* ordered PtTe₁.₂₅S₀.₇₅ (P3m1): rVV10 volume 23.7 Å³/atom